DFT results

PBEsol + Boltzmann transport with a constant relaxation time run on Sr-Pd-Cd compound SrPdCd2 in Cmcm, crystal structure from r2SCAN, cell edges a, c, b in order of increasing length (remark: the same calculation in r2SCAN missed its lab check on Hall coefficients for a constant mean free path; the mean Hall coefficient's sign depends on the scattering that is assumed; so anisotropic that a polycrystal's value can lie far from the mean) finished: ordinary weak-field Hall coefficient at 295 K (negative if electron-like) (field along a) = -1.35 ×10⁻¹⁰ m³/C, ordinary weak-field Hall coefficient at 295 K (negative if electron-like) (field along b) = 1.33 ×10⁻¹⁰ m³/C, ordinary weak-field Hall coefficient at 295 K (negative if electron-like) (field along c) = 1.32 ×10⁻¹⁰ m³/C, ordinary weak-field Hall coefficient at 295 K (negative if electron-like) (averaged over directions) = 0.435 ×10⁻¹⁰ m³/C
PBE0-D3(BJ)//ωB97X-D3(BJ) run on gas-phase dissociative electron attachment e⁻ + AcOnBu → CH3CH2CH2CHOC(O)CH3⁻ + H, parent molecule: butyl acetate (remark: not checked against measurements) finished: thermochemical threshold energy at 0 K = 3.58 eV
DFT (r2SCAN) run on a-InZnO (In:Zn = 1:1), O atom (bonded to 2 In and 1 Zn at 1.93 to 2.08 Å), defect-free, melt-quenched sample 3 (remark: such values missed their lab check; a learned potential made the glass) finished: quadrupole coupling C_Q of ¹⁷O = 3.91 MHz, field-gradient asymmetry η = 0.49
scalar-relativistic ωB97M-V run on an isolated pair of neutral Sn and Cs atoms, lowest electronic state found, relative to the separate atoms (remark: not checked against measurements) finished: interaction energy (2.4 Å apart) = 1.627 eV, interaction energy (2.6 Å apart) = 0.427 eV, interaction energy (2.8 Å apart) = -0.506 eV, interaction energy (3 Å apart) = -1.096 eV
scalar-relativistic r2SCAN run on single gas-phase pair of neutral Be and Rh atoms, classical trajectories on the repulsive branch of the lowest potential curve found, at the stated c.m. energy (remark: not checked against measurements) finished: momentum-transfer cross section (at 100 eV) = 2.13 Å², momentum-transfer cross section (at 300 eV) = 1.19 Å², momentum-transfer cross section (at 1000 eV) = 0.537 Å², momentum-transfer cross section (at 3000 eV) = 0.226 Å²
PBEsol on r2SCAN+rVV10 geometries run on perovskite SrTiO3 with 3 Ba for Sr in 4 formula units, lowest arrangement found, (001) film clamped to the lattice of LaNiO3, space group P4mm, pseudocubic axes a ≤ b (remark: not checked against measurements; for one orientation of the dopants) finished: mean Born effective charge of Ba along a = 2.76 e, mean Born effective charge of Ba along b = 2.76 e, mean Born effective charge of Ba along c = 2.95 e, mean Born effective charge of Sr along a = 2.55 e, mean Born effective charge of Sr along b = 2.55 e, mean Born effective charge of Sr along c = 2.75 e
HSE06 + transition-state theory with r2SCAN prefactors run on O vacancy with two H inside, in amorphous InGaZnO (cation ratio In:Ga:Zn = 5:1:6), average over sites (remark: a learned potential made the glass; not checked against measurements; a larger cell would probably lower r2SCAN's barrier at some sites) finished: log10 of the lowest-barrier hop's rate per second (charge 0, from two H on metals to one H on metal and a hydroxyl, at 100 °C) = -3.2, log10 of the lowest-barrier hop's rate per second (charge 0, from two H on metals to one H on metal and a hydroxyl, at 250 °C) = 1.6, log10 of the lowest-barrier hop's rate per second (charge 0, from two H on metals to one H on metal and a hydroxyl, at 400 °C) = 4.2
DFT (r2SCAN) run on rutile GeO2 in P42/mnm, Ga on Ge's site, charge -1 finished: displacement of Ga from the lattice site = 0.00 Å
ωB97M-V/C-PCM//B3LYP-D4 run on Si-O hydrolysis of Si(OH)3-OZr(OH)3(aq) by H2O (Zr silicate cluster), 3 additional explicit water molecules, pure water, associative mechanism (remark: this method missed its lab check; the change with temperature is unreliable; the metal has fewer neighbors than in many solids, so may react far more easily than its film; the metal may hold too few waters; forms with a further bridge, which can be much lower, were left out) finished: log10 of the Eyring rate per bond in s⁻¹ (80 °C, in pure water) = -0.6, log10 of the Eyring rate per bond in s⁻¹ (160 °C, in pure water) = 1.6
r2SCAN-D4//PBE0-D3(BJ) run on gas-phase reaction CH3NH2 → CH3 + NH2 finished: reaction enthalpy at 298 K = 321.4 kJ/mol
DFT (r2SCAN) run on Rh in Fm-3m, N-O interstitial pair, 3.32 Å pair in a 108-site cell, first shells of 6 Rh for N and 4 Rh for O, 1 host atom common to both (remark: not checked against measurements) finished: binding energy (positive if they attract) = -0.184 eV
optB88-vdW//rev-vdW-DF2 run on SiH3OH adsorbed on W(110) (remark: the same calculation in rev-vdW-DF2 missed its lab check on binding energies; some starts fell apart, so it may be short-lived) finished: harmonic free energy of adsorption at 10 Pa (200 °C) = -1.35 eV, harmonic free energy of adsorption at 10 Pa (300 °C) = -1.08 eV, harmonic free energy of adsorption at 10 Pa (400 °C) = -0.82 eV
HSE06 (partly with r2SCAN force constants) + T-matrix and Boltzmann transport run on 3C-SiC, point defect Ag_C, charge state +3, free-carrier scattering neglected (remark: the same calculation in r2SCAN missed its lab check on dopants that give free carriers; the defect's scattering is probably a little low; from a small supercell, whose images affect the defect strongly) finished: threshold defect concentration (lowering the lattice thermal conductivity at 300 K by 10%) = 1.1e+18 cm⁻³, threshold defect concentration (lowering the lattice thermal conductivity at 300 K by 50%) = 3.8e+19 cm⁻³
r2SCAN-D4//PBE0-D3(BJ) run on the gas-phase reaction Ge(nPr)Cl3 → GeHCl3 + propene (remark: not checked against measurements) finished: activation enthalpy at 298 K (one step) = 309.1 kJ/mol
r2SCAN+rVV10 run on fluorine-doped silicate glass (SiOF) with 7 at% F (Si36F8O68 supercell), reaction Si-F + H2 → Si-H + HF of one molecule with one Si-F bond, one bond (1.58 Å) selected as representative, nearest neighbors of the attacked Si: F 1.58 Å, O 1.61 Å, O 1.61 Å, O 1.61 Å, leaving F bonded to 1 Si (remark: the glass is a bond-switching model) finished: zero-point correction to the energy of the molecule beside the bond before it reacts (relative to the free gas and the empty glass) = 0.04 eV, zero-point correction to the transition-state energy (relative to the free gas and the empty glass) = 0.11 eV, zero-point correction to the reaction energy (from the free gas and the empty glass, with the by-product removed to the gas) = 0.14 eV
DFT (LDA) run on Hf0.5Zr0.5O2:(Nb,N) in the polar Pca2₁ phase, 12.5% cation-site Nb and 6.25% anion-site N, fully relaxed, one Hf14Zr14Nb4O60N4 special quasirandom structure (SQS), single-domain, x_1 along the long axis and x_3 along P, with P referenced to fluorite (remark: not checked against measurements) finished: piezoelectric constant d33 = -2.1 pm/V, piezoelectric constant d31 = -1.9 pm/V, piezoelectric constant d32 = -2.3 pm/V, piezoelectric constant d15 = -2.9 pm/V, piezoelectric constant d24 = 9.0 pm/V, piezoelectric constant d33,f of a clamped film (along c) = -3.57 pm/V
binary-encounter-Bethe (BEB) theory on Hartree-Fock orbitals with an ωB97M-V threshold run on gaseous Te(NMe2), name: (dimethylamido)tellurium (remark: not checked against measurements; its ionization threshold is unsure) finished: peak total electron-impact ionization cross section = 13.0 Å², electron energy at the peak of the ionization cross section = 64 eV
DFT (LDA) run on (Sr, Si)-codoped w-GaN with Sr on 4.17% and Si on 4.17% of cation sites, zero pressure, one Ga44Sr2Si2N48 SQS (remark: the same calculation in r2SCAN+rVV10 missed its lab check) finished: optical permittivity perpendicular to c = 5.74, optical permittivity along c = 5.90
DFT (r2SCAN) run on InGaZnO4 in a low-density amorphous state at 5.53 g/cm³, In atom (neighbours O at 2.07, 2.17, 2.20, 2.24 and 2.32 Å; nearest metal Ga at 3.09 Å; 2.11 Å from the defect) at an O vacancy (charge +1; the missing O was bonded to 2 In and 2 Ga; nearest metals Ga at 1.9 Å, In at 2.1 Å, Ga at 2.5 Å, In at 2.6 Å and Ga at 3.4 Å) (remark: a learned potential made the glass; this form is never the stable one in HSE06) finished: net s spin on the atom (in its PAW sphere) = 0.031 electrons, net p spin on the atom (in its PAW sphere) = 0.024 electrons, net d spin on the atom (in its PAW sphere) = 0.011 electrons
r2SCAN+rVV10 run on clean Co(0001), gain peak (mostly the wag of CH2 bonded to C and S) in the infrared difference spectrum (after less before, reacting groups only, field normal to the surface, 20 cm-1 line width) of the step EtSH → SEt* + H* (EtSH dissociates at a bond to H), simulation cell of 0.8 nm² (remark: such values missed their lab check in r2SCAN+rVV10; the product may have lower forms) finished: harmonic wavenumber = 1240 cm-1
scalar-relativistic r2SCAN run on single gas-phase pair of neutral Zr and Pb atoms, lowest electronic state found, classical scattering, repulsive part of the potential, Pb projectile on a stationary Zr target, lab-frame energy (remark: not checked against measurements) finished: nuclear stopping cross section (at 327 eV) = 801 eV Å², nuclear stopping cross section (at 981 eV) = 1520 eV Å², nuclear stopping cross section (at 3271 eV) = 2880 eV Å², nuclear stopping cross section (at 9814 eV) = 4770 eV Å²
LDA on rescaled PBEsol geometries run on NiAl in Pm-3m, step along [1-10] on the (110) surface, unreconstructed, one layer high (remark: the same calculation in r2SCAN+rVV10 missed its lab check) finished: ratio of step energies (this one's per length to that of the step along [001]) = 1.17, step formation energy per length (extrapolated to an isolated step from terraces 5.7 to 14.3 Å wide) = 107.6 meV/Å
DFT (PBEsol) run on lanthanum- and gallium-doped Pca2_1 Hf0.5Zr0.5O2 with the two dopants on 3.12% and 3.12% of the cation sites respectively and 1.56% of the O sites vacant for charge compensation, fully relaxed, one Hf15Zr15LaGaO63 special quasirandom structure (SQS), single-domain, x_1 along the long axis and x_3 along P, with P referenced to fluorite (remark: not checked against measurements) finished: elastic constant C44 = 83 GPa, elastic constant C55 = 81 GPa, elastic constant C66 = 112 GPa
ωB97M-V//ωB97X-D3(BJ) run on an intermediate of the gas-phase ligand exchange MoCl5 + BH3 → MoHCl4 + BH2Cl, doublet, with both the old and the new bonds (remark: not checked against measurements) finished: enthalpy at 298 K relative to the separated reactants = -83.9 kJ/mol